{"formula": "AuAlS2", "sg": "P4_2/m", "xc": "PET-OMat-S (machine-learned potential)", "bulk elastic modulus [GPa]": 7}
{"formula": "β-HgS", "xc": "rev-vdW-DF2", "energy per atom referenced to the P3221 structure [meV atom⁻¹]": 30.27}
{"formula": "Ga8P4As3Sb", "sg": "P3m1", "xc": "r2SCANh", "calculated minimum direct band gap [eV]": 0.576}
{"formula": "In3GaSb4", "sg": "I-42m", "xc": "HSEsol", "calculated minimum direct band gap [eV]": 0.222}
{"formula": "tetragonal BaMoO4", "case": "(001) plane strained biaxially by +1.5%", "xc": "PBEsol", "calculated bandgap [eV]": 4.0, "experimental value": "unstrained BaMoO4 (scheelite, I41/a): optical gap = 4.5 eV (powder, ball-milled 5 h at 500 rpm, crystallite size 24 nm, UV-Vis absorption)"}
{"formula": "CrMn2AlB4", "sg": "Pmmm", "xc": "PBEsol", "bulk elastic modulus [GPa]": 234}
{"formula": "Ge3SeTe2", "sg": "I4/mmm", "xc": "WC", "min. optical phonon freq. at Γ (imag. as negative) [cm⁻¹]": -93.96}
{"formula": "Al2PbZrO6", "sg": "R3", "case": "R3-ordered, unlike-pair fraction 23%", "xc": "HSE06", "remark": "doubtful: it includes the strain energy of another functional's geometry", "total energy with respect to the R3 configuration with 100% unlike-atom pairs [meV atom⁻¹]": 69.02}
{"formula": "WB2", "sg": "R-3m", "xc": "HSE03", "elastic stiffness constant C33 [GPa]": 980.0, "elastic stiffness constant C44 [GPa]": 312.8, "polycrystalline Poisson's ratio ν (Hill average)": 0.186, "longitudinal acoustic velocity (polycrystalline average) [km s⁻¹]": 7.533, "polycrystalline shear wave velocity [km s⁻¹]": 4.679, "Debye temperature Θ_D from the average sound velocity [K]": 725.9}
{"formula": "TlSeS", "sg": "P2_1/c", "case": "at 1.5 GPa", "xc": "rev-vdW-DF2", "remark": "doubtful: the cells may differ in a second way, such as a distortion that only some of them made, so their differences needn't come from the stated change", "ΔV/V [%]": -9.951}
{"formula": "Sr2CaBr6", "sg": "C2/m", "xc": "PET-OMat-S+D3(BJ) (machine-learned potential)", "remark": "without LO-TO splitting", "top zone-centre optical mode [cm⁻¹]": 204}
{"formula": "SrAu3Pb", "sg": "P4/nmm", "case": "at the lattice parameters of SrAu3Ge", "xc": "HSE06", "calculated bandgap [eV]": 0.0}